Simulation summary

[r²SCAN+rVV10] (111)-oriented SrTiO₃/BaZrO₃ perovskite superlattice, repeating sequence of 1 then 1 cation planes, unstressed cell (remark: not checked against measurements): total energy minus the combined energy of 0.5 SrTiO₃ and 0.5 BaZrO₃, each in the perovskite structure = 149.6 meV per formula unit